Task: estimate the r2SCAN+U result for BaNdMn2O5 (P4/mmm).
Answer: shear modulus 74.1 GPa, Young's modulus 187 GPa, Poisson ratio 0.26, density 6.41 g/cm³, hydrostatic bulk modulus 127 GPa and universal anisotropy index 0.49

Q: What does r²SCAN give for tetragonal Ti5TaZn4 (P4/mmm, No. 123)?
A: The nearest neighbours (Ti–Zn) is 2.72 Å and the nearest neighbours (Ti–Ta) is 2.80 Å.

Task: estimate the HSE06 result for monoclinic ordered AgBr1.5Cl0.5 (Pm, No. 6).
Answer: calculated band gap 0.63 eV

Task: estimate the r²SCAN result for monoclinic Ca2Ni2Al3 (C2/m, No. 12).
Answer: colour CIELAB (L*) 76, colour CIELAB (a*) 0.00, colour CIELAB (b*) 3 and colour CIELAB (C*) 3

Q: What does r2SCAN + SOC give for monoclinic CsNaAgBr3 (P21/m, No. 11)?
A: The r2SCAN gap with the coupling is 2.86 eV.

Task: estimate the r²SCAN result for orthorhombic Y3Ir2Ge3 (Cmcm, No. 63).
Answer: colour CIELAB (L*) 70, colour CIELAB (a*) 4, colour CIELAB (b*) -3 and colour CIELAB (C*) 5

Task: estimate the r2SCAN+rVV10 result for AgPSe3F6 (C2/m).
Answer: gap slope with pressure -18.7 meV/GPa, calculated gap slope with log volume 0.54 eV, calculated least direct gap slope with log volume 0.37 eV and hydrostatic bulk modulus 29.0 GPa

Q: What does r²SCAN give for tetragonal Hf2Co2Pd (P4/mbm, No. 127)?
A: The states at Fermi level with spin-orbit coupling is 0.59 per eV per atom.

Task: estimate the r2SCAN+rVV10 shifted to the HSE06 gap result for tetragonal TlInCl2 (P4mm, No. 99).
Answer: refractive index at 589 nm (across c) 2.47 and refractive index at 589 nm (along c) 2.48

Task: estimate the r²SCAN result for Ra3Np2N6 (I4/mmm).
Answer: volume 19.7 Å³/atom

Q: What does r²SCAN give for Y4AgIn (P4/mmm)?
A: The interband ε2 (0.5 eV) is 48, the interband ε2 (0.75 eV) is 35, the interband ε2 (1 eV) is 32, the interband ε2 (1.25 eV) is 22, the interband ε2 (1.5 eV) is 18 and the interband ε2 (2 eV) is 13.

Task: estimate the r²SCAN result for tetragonal Hf2NbGa (P4/mmm, No. 123).
Answer: states at the Fermi level per eV per atom of its element (Hf 5d) 0.85, states at the Fermi level per eV per atom of its element (Nb 4d) 1.32, states at the Fermi level per eV per atom of its element (Ga 4s) 0.018 and states at the Fermi level per eV per atom of its element (Ga 4p) 0.46

Q: What does r2SCAN+rVV10 give for monoclinic Cs2Y2PaSe6 (C2/m, No. 12)?
A: The sizes of spin moments (with spin-orbit coupling, Pa) is 0.88 μB and the net spin moment (with spin-orbit coupling) is 0.93 μB per formula unit.

Q: What does r2SCAN+rVV10 give for orthorhombic Ca2Au2Sb (Immm, No. 71)?
A: The shear modulus is 12.9 GPa, the Young's modulus is 36.1 GPa, the Poisson ratio is 0.40, the density is 8.14 g/cm³, the hydrostatic bulk modulus is 62.5 GPa and the universal anisotropy index is 11.

Task: estimate the r2SCAN + SOC result for triclinic CaAg4F6 (P1, No. 1).
Answer: valence spin splitting 47 meV, valence spin splitting coefficient α 0.17 eV Å and conduction spin splitting 0.00 meV

Task: estimate the r²SCAN result for monoclinic InCrS2 (Cm, No. 8).
Answer: net moment 0.00 μB/atom

Task: estimate the r²SCAN result for tetragonal Sr2AgGa4Al3 (P-4m2, No. 115).
Answer: volume 21.4 Å³/atom

Task: estimate the HSE06 result for triclinic Al2O3 (aluminium oxide) (P1, No. 1).
Answer: calculated band gap 6.13 eV
In experiments on Al2O3 (phase not stated), the band gap is 8.8 eV (approximate).

Q: What does r2SCAN + SOC give for monoclinic C13SbN2H11Br2 (Cm, No. 8)?
A: The valence spin splitting is 3 meV, the valence spin splitting coefficient α is 0.08 eV Å and the conduction spin splitting is 0.00 meV.

Task: estimate the r2SCAN+rVV10 result for orthorhombic La2AuGaTe5 (Cmc21, No. 36).
Answer: electron density of states mass 0.20 m_e, effective density of conduction states at 300 K 2.3e+18 per cm³, distance to the next conduction band 0.72 eV, hole mass 0.66 m_e, hole density of states mass 1.1 m_e and effective density of valence states at 300 K 3e+19 per cm³

Task: estimate the r²SCAN result for cubic TiMnCoPt (F-43m, No. 216).
Answer: interband ε2 (0.5 eV) 46, interband ε2 (0.75 eV) 19, interband ε2 (1 eV) 14, interband ε2 (1.25 eV) 11, interband ε2 (1.5 eV) 16 and interband ε2 (2 eV) 31

Task: estimate the r²SCAN result for rhombohedral MgIn4SnS8 (R3m, No. 160).
Answer: calculated band gap with spin-orbit coupling 0.00 eV

Task: estimate the r2SCAN+rVV10 result for tetragonal Ce2AsTe3 (P-4m2, No. 115).
Answer: electrons per atom (filled shells, Ce 5d) 2.1, electrons per atom (filled shells, Ce 4f) 1.2, band centre from the Fermi level (filled shells, Ce 4f) -0.52 eV, electrons per atom (filled shells, As 4s) 1.8, band centre from the Fermi level (filled shells, As 4s) -10.51 eV and electrons per atom (filled shells, As 4p) 3.5

Task: estimate the r²SCAN result for orthorhombic NiHf8Te6 (Pmmn, No. 59).
Answer: elastic constant (C11) 118 GPa, elastic constant (C12) 44.8 GPa, elastic constant (C13) 30.5 GPa, elastic constant (C22) 138 GPa, elastic constant (C23) 31.6 GPa and elastic constant (C33) 122 GPa

Q: What does r2SCAN+rVV10 shifted to the HSE06 gap give for CuBrCl (Cm)?
A: The refractive index at 589 nm (perpendicular to the bc plane) is 1.86, the refractive index at 589 nm (along c) is 2.65 and the refractive index at 589 nm (along b) is 3.39.

Q: What does r²SCAN give for YRhZn4 (F-43m)?
A: The elastic constant (C11) is 210 GPa, the elastic constant (C12) is 74.7 GPa and the elastic constant (C44) is 61.6 GPa.

Task: estimate the r2SCAN+rVV10 result for monoclinic C6H6Li2O6 (C2/m, No. 12).
Answer: electron density of states mass 5.8 m_e, effective density of conduction states at 300 K 3.5e+20 per cm³, distance to the next conduction band 0.19 eV, hole mass 13 m_e, hole density of states mass 12 m_e and effective density of valence states at 300 K 1e+21 per cm³

Q: What does r2SCAN+rVV10 give for monoclinic SrSnSe2 (P21/c, No. 14)?
A: The energy of formation is -1.42 eV/atom.

Q: What does r2SCAN+rVV10 give for rhombohedral Sr2RhGa (R3m, No. 160)?
A: The plasma frequency is 3.75 eV, the rms Fermi velocity is 5.20 ×10⁵ m/s, the resistivity times mean free path is 19.0 ×10⁻¹⁶ Ω m², the lowest plasma frequency is 3.03 eV, the highest plasma frequency is 4.07 eV and the resistivity times mean free path along best axis is 17.1 ×10⁻¹⁶ Ω m².

Q: What does r²SCAN give for ScZr2Ge2 (P4/mbm)?
A: The mean Bader basin volume (Sc) is 12.6 Å³, the mean Bader basin volume (Zr) is 17.9 Å³ and the mean Bader basin volume (Ge) is 24.7 Å³.

Task: estimate the r²SCAN result for monoclinic Ca8In2Bi (C2/m, No. 12).
Answer: elastic constant (C11) 37.4 GPa, elastic constant (C12) 17.5 GPa, elastic constant (C13) 14.8 GPa, elastic constant (C22) 54.7 GPa, elastic constant (C23) 20.4 GPa and elastic constant (C33) 44.2 GPa

Q: What does HSE06 give for orthorhombic Al2GeO5 (Cmcm, No. 63)?
A: The calculated band gap is 6.02 eV.